Simulation summary

According to r²SCAN+rVV10, monoclinic InTeAt (space group P2_1/c, No. 14) has an indium 5s occupation number per atom of 1.1, an indium 5s band centre (filled states only, valence band top at zero) of -5.44 eV, an indium 5p occupation number per atom of 1.7, a tellurium 5s occupation number per atom of 1.7, a tellurium 5s band centre (filled states only, valence band top at zero) of -10.56 eV and a tellurium 5p occupation number per atom of 4.2.
At the r²SCAN + spin-orbit coupling level, triclinic C24H16HgMn2N4S6Sb2 (space group P-1, No. 2) shows a magnetic anisotropy constant K of 0.030 MJ/m³ and a magnetocrystalline anisotropy (MCA) of 0.065 meV per magnetic atom.
According to r2SCAN, tetragonal CoFe4Si (space group P4/mmm, No. 123) has a hyperbolic window width of 0.00 eV and a mean imaginary part of the interband dielectric function from 800 to 2500 nm of 41.
According to r²SCAN+rVV10, tetragonal NpBa2SbS6 (space group P4/mmm, No. 123) has a volume of 27.1 Å³ per atom.
At the r2SCAN level, orthorhombic FeMnB3 (space group Cmcm, No. 63) shows a volume of 7.9 Å³ per atom.
At the r2SCAN level, orthorhombic ZnAg2Y6 (space group Immm, No. 71) shows a heat of formation of -0.18 eV per atom.
At the r²SCAN+U level, monoclinic MnCa3O4 (space group C2/m, No. 12) shows a C44 of 77.1 GPa, a C55 of 76.2 GPa, a C66 of 67.5 GPa, a C15 of 0.5 GPa, a C25 of 4.1 GPa and a C35 of -3.9 GPa.
At the r²SCAN+U+rVV10 level, monoclinic V8MgO20 (space group Pm, No. 6) shows a current spin polarisation P of 100 %.